Simulation summary

compound	symmetry	functional	result
NbNiSe5	Cmcm	r²SCAN+rVV10	NN Ni–Se separation 2.37 Å; NN Nb–Se separation 2.61 Å
Ba3NSe	C2/c, No. 15	r²SCAN+rVV10	NN Ba–N separation 2.57 Å; NN Ba–Se separation 3.22 Å
RaNpS3	Pnma	r²SCAN+rVV10	NN Np–S separation 2.66 Å; NN Ra–S separation 3.26 Å
GaRu2CaP	I4mm, No. 107	r2SCAN meta-GGA	NN Ru–P separation 2.30 Å; NN Ru–Ga separation 2.47 Å; NN Ca–Ru separation 3.17 Å
ZnScY	Pnma, No. 62	r2SCAN meta-GGA	NN Sc–Zn separation 2.86 Å; NN Y–Zn separation 2.89 Å
IrInBiO6	P-31c, No. 163	r2SCAN meta-GGA	NN Ir–O separation 1.93 Å; NN In–O separation 2.15 Å; NN Bi–O separation 2.35 Å
InRu2Ge	P4/mmm, No. 123	r2SCAN meta-GGA	NN Ru–Ge separation 2.59 Å; NN Ru–In separation 2.80 Å
Sn2AuFr	Cmcm, No. 63	r2SCAN meta-GGA	NN Au–Sn separation 2.84 Å; NN Fr–Sn separation 3.95 Å